Computed values

Q: What does r²SCAN give for rhombohedral BaBiO<sub>3</sub> (under +2.4% shear between [0001] and [11-20])?
A: The shearing stress (τ) is 0.790 GPa.

Q: What does HSE06+D3 give for orthorhombic C<sub>2</sub>H<sub>4</sub>S<sub>2</sub> [Pna2<sub>1</sub>] (under +0.75% shear between [010] and [100])?
A: The shearing stress (τ) is 0.008 GPa.